r²SCAN gives As replacing O in monoclinic ZrO2 (space group P21/c) (O site with Zr coordination number 3 and average bond distance 2.09 Å, supercell moment 0 μB for charge +5, 1 μB for charge +4, metastable atomic arrangement for charge +4) (remark: it has rearranged away from the named sites; one charge is never the lowest (negative U); the host also self-traps holes; such energies were too low in their lab check) an E_abs for hole photoemission to the valence band from q = +5 (vertical) of 3.02 eV.